Simulation summary

| Formula | System | Functional | Remark | Standard reduction potential vs SHE [V] |
|---|---|---|---|---|
| aqueous half-reaction [Cu(CH$_5$N)(H$_2$O)$_5$]²⁺ + e⁻ ⇌ [Cu(CH$_5$N)(H$_2$O)$_3$]⁺ + 2 H$_2$O | ligand, in any protonation state: methylamine | PBE0-D3(BJ)/SMD//B3LYP-D4 with 12 explicit outer waters | the method's mean absolute error on like measurements is 0.19 V | 0.28 |
| aqueous [WOF$_2$(OH)(H$_2$O)$_2$] + e⁻ = [WF$_2$(OH)$_3$(H$_2$O)]⁻ | - | ωB97M-V/SMD//B3LYP-D4 with 12 explicit outer waters | the method's mean absolute error on like measurements is 0.19 V | -1.06 |
| aqueous half-reaction [Cu(NH3)(H2O)5]³⁺ + e⁻ ⇌ [Cu(NH3)(H2O)4]²⁺ + H2O | - | PBE0-D3(BJ)/SMD//B3LYP-D4 with 12 explicit outer waters | the method's mean absolute error on like measurements is 0.19 V; a structure keeps a stray imaginary mode | 2.74 |
| aqueous half-reaction [Co(C10H12N2O8)]⁻ + H2O + e⁻ ⇌ [Co(C10H12N2O8)(H2O)]²⁻ | ligand, in any protonation state: ethylenediaminetetraacetate | r2SCAN-D4/SMD//B3LYP-D4 with no outer waters and a literature proton hydration energy | the same calculation in ωB97M-V/SMD missed its lab check; the method's mean absolute error on like measurements is 0.26 V | -0.63 |
| single-electron reduction of the [Cu(C$_6$H$_4$O$_2$)$_2$]²⁻ anion to [Cu(C$_6$H$_4$O$_2$)$_2$]³⁻ in water | ligand, in any protonation state: catecholate | ωB97M-V/SMD//B3LYP-D4 with no outer waters and a literature proton hydration energy | this method missed its lab check; the method's mean absolute error on like measurements is 0.49 V | -1.30 |
| aqueous half-reaction [TiF$_5$(OH)]²⁻ + H⁺ + e⁻ ⇌ [TiF$_5$(H$_2$O)]²⁻ | - | ωB97M-V/C-PCM//B3LYP-D4 with no outer waters | the same calculation in ωB97M-V/SMD missed its lab check | -0.48 |
| electrode reaction [PtCl(OH)$_5$]²⁻ + 2H⁺ + 2e⁻ ⇄ [PtCl(OH)$_3$]²⁻ + 2H$_2$O (aqueous) | - | ωB97M-V/SMD//B3LYP-D4 with 12 explicit outer waters | the method's mean absolute error on like measurements is 0.19 V | 0.90 |
| electrode half-reaction [WF$_4$(OH)(H$_2$O)] + H⁺ + e⁻ = [WF$_4$(H$_2$O)$_2$] in water | - | ωB97M-V/SMD//B3LYP-D4 with no outer waters | this method missed its lab check; the method's mean absolute error on like measurements is 0.49 V | -0.24 |
| aqueous half-reaction [Cu(HO2)(H2O2)(O2)(H2O)] + H2O + e⁻ ⇌ [Cu(HO2)3(H2O)2]⁻ | ligand, in any protonation state: peroxide | ωB97M-V/SMD//B3LYP-D4 with 12 explicit outer waters | the method's mean absolute error on like measurements is 0.19 V; a ligand is largely a radical, so the oxidation state is only formal; a species may have a lower form; a species often fell apart among outer waters | 1.01 |
| aqueous half-reaction [Cu(C$_{10}$H$_8$N$_2$)(H$_2$O)$_4$]²⁺ + e⁻ ⇌ [Cu(C$_{10}$H$_8$N$_2$)(H$_2$O)$_2$]⁺ + 2 H$_2$O | ligand, in any protonation state: 2,2′-bipyridine | PBE0-D3(BJ)/SMD//B3LYP-D4 with 12 explicit outer waters | the method's mean absolute error on like measurements is 0.19 V | 0.06 |